We ran hybrid DFT (HSE06) on a neutral H interstitial in In5P2AsSb2 (Cm, no. 8) (30-atom simulation cell, with respect to the elemental phases) and found that its formation energy is 1.6 eV.
We ran DFT (r2SCAN) on Ga on the In site (next to 2 In, 6 La and 4 Rh) in La2Rh2In3 (C2/m, no. 12) (x_Ga = 8.33%) and found that its density of states within about 0.4 eV of the Fermi level is 0.605 states/eV per atom.
We ran r²SCAN+D3(BJ) on In3GaSe2S2 (Cm, no. 8) and found that its formation energy is -0.7 eV per atom.
When Zn on the Mn site in Mn2IrN (P-6m2, no. 187) (substitution level 1/18) is calculated with DFT-PBEsol (remark: doubtful), the substitution energy is 1.6 eV.